DFT results

tetragonal SrLaFe2O6 (P4/mmm), spin-restricted by PBEsol -> a-axis length 3.771 Å, density 6.762 g cm⁻³, mean NN distance 2.022 Å
orthorhombic Sn2GeSiO8 (Pmmm), uniaxial strain ∥ [100]: +1.6%, transverse dimensions constant by MACE-MPA-0 (machine-learned potential) -> strain energy Es 3.413 meV atom⁻¹, σ (uniaxial, tension positive) 6.207 GPa
Ti2Mo2CN (I-4m2), at 6 GPa by PBE -> electronic density of states near the Fermi level (within about 0.2 eV) 0.826 states/eV per atom
Cs2ClI (R-3m) by r2SCAN -> average volume per atom 50 Å³/atom
tetragonal MgC2 (I4/mmm) by rSCAN -> computed band-gap energy 2.0 eV
orthorhombic Nb2CN (Imm2), biaxially strained by +0.5% in the (001) plane by PBE -> longest C–neighbour distance in the first coordination sphere 2.274 Å, relative change in the (001) interplanar spacing -0.289 %
Al8Te3Se2S3 (P4mm) by LDA (remark: doubtful: it includes the strain energy of another functional's geometry) -> formation energy from the elements -0.3 eV atom⁻¹
MgZnO2 (P3m1), P3m1 order with 17% unlike pairs by PBE -> a-axis length 3.295 Å, unit-cell edge length c 15.65 Å, density 4.119 g cm⁻³, mean NN distance 1.995 Å
Mn3AlC (Pm-3m) by PBEsol -> average volume per atom 11 Å³/atom
Ta2O5 (Cmmm), +2.4% uniaxial strain along [010], other dimensions held by SevenNet-l3i5 (machine-learned potential) -> strain energy Es 8.791 meV atom⁻¹, σ (uniaxial, tension positive) 8.007 GPa
hexagonal ordered W0.5Mo0.5N (P63/mmc) by rev-vdW-DF2 -> electronic density of states near the Fermi level (within about 0.4 eV) 0.373 states/eV per atom, total energy minus that of the P3m1 configuration in which 12% of pairs are unlike -40.57 meV atom⁻¹
AuScSe2 (P3m1) by SevenNet-0 (machine-learned potential) (remark: doubtful: it relaxed to a cell whose proportions differ from the given one's by over 8%) -> formation energy from the elements -1.0 eV atom⁻¹
Zn3SeTe2 (C222) by Stillinger-Weber (force field) (remark: doubtful: it relaxed to a cell whose proportions differ from the given one's by over 8%) -> K0 85 GPa
tetragonal In2NSb (P-4m2) by r2SCAN -> density 6.319 g cm⁻³, mean NN distance 2.392 Å, a-axis length 3.969 Å, unit-cell edge length c 6.096 Å, mean distance between the nitrogen site and the 4 closest atoms 2.256 Å
hexagonal ordered Ge0.5Si0.5C (P-6m2) by r2SCAN+rVV10 -> C33 26.02 GPa, C44 7.50 GPa, νH 0.245
rhombohedral ordered Hf0.6Ti0.4N (R-3m), biaxially strained by -0.8% in the (0001) plane by PBE -> relative change in the (0001) interplanar spacing 0.625 %
K4I3Cl (Pm-3m) by PBE -> density 2.761 g cm⁻³, mean NN distance 3.505 Å, a-axis length 7.010 Å, mean distance between the potassium site and the 6 closest atoms 3.505 Å
hexagonal Hf3Si3N8 (P-6) by HSE03 -> computed direct gap Eg,dir 3.277 eV
Ti3Ta2Rh4Cu (P4mm) by LDA -> electronic density of states near the Fermi level (within about 0.2 eV) 1.032 states/eV per atom
FeO (I-4m2), at 6 GPa by LDA -> computed band-gap energy 0.0 eV
In2GaN3 (Cmc21) by PBE0@PBE -> computed direct gap Eg,dir 1.698 eV
tetragonal Sr2Mn2ZnPb3 (I4mm) by r2SCAN -> N(EF) 0.612 states/eV per atom, spin polarisation of the electronic states near the Fermi level -21.62 %, maximum spin magnetic moment on a single atom 3.804 μB
cubic C (Fd-3m) by PBE -> K0 432 GPa [observed: bulk modulus 435 GPa (diamond)]
trigonal Ba3SiSe (P3m1), fixed Sr3SiSe cell by PET-OMat-S (machine-learned potential) (remark: without LO-TO splitting) -> maximum zone-center phonon frequency (no LO-TO splitting) 257 cm⁻¹